Calculated properties

When monoclinic (P21/c) Hf0.5Zr0.5O2 with Al on 6.25% of the cation sites and compensating vacancies on 1.56% of the O sites (clamped to the polar phase's (001) plane at 0% biaxial strain, in its own lowest orientation, one quasi-random Hf15Zr15Al2O63 cell) is calculated with r2SCAN+rVV10, the Bader charge of Al (average) is 2.59 e, the Bader charge of Hf (average) is 2.72 e, the Bader charge of Zr (average) is 2.68 e and the Bader charge of O (average) is -1.37 e.
We ran r2SCAN+rVV10 on HfO2:Al,Ge (antipolar Pbca, Al = 12.5% of cations, Ge = 6.25% of cations, compensating V_O = 3.12% of O sites) (fully relaxed, single Hf26Al4Ge2O62 SQS) and found that its Bader charge of Al (average) is 2.59 e, its Bader charge of Hf (average) is 2.72 e, its Bader charge of Ge (average) is 2.52 e and its Bader charge of O (average) is -1.39 e.
When wurtzite AlN with 12.5% B and 12.5% Gd on the cation sublattice (fully relaxed, single Al36B6Gd6N48 SQS) is calculated with r2SCAN+rVV10, the Bader charge of Al (average) is 2.49 e, the Bader charge of Gd (average) is 1.88 e, the Bader charge of B (average) is 2.24 e and the Bader charge of N (average) is -2.38 e.
We ran r2SCAN+rVV10 on layered hexagonal (held flat) Al0.75Sc0.25N with Ga on 8.33% of the cation sites (stress-free, one quasi-random Al32Sc12Ga4N48 cell) and found that its Bader charge of Al (average) is 2.51 e, its Bader charge of Ga (average) is 1.70 e, its Bader charge of Sc (average) is 1.88 e and its Bader charge of N (average) is -2.29 e.